monoclinic WMoGe<sub>2</sub>Si<sub>2</sub> (C2/m) by PET-OMat-S (machine-learned potential) (remark: without LO-TO splitting) -> ω<sub>max</sub>(Γ) 364 1/cm
monoclinic gold arsenide (Au<sub>2</sub>As<sub>3</sub>) (C2/m) by r2SCAN -> theoretical density 9.135 g/cm3, average nearest-neighbor distance 2.441 angstrom, lattice parameter a 6.169 angstrom, lattice parameter b 15.45 angstrom, c 5.029 angstrom, lattice angle β of the conventional cell 110.2 °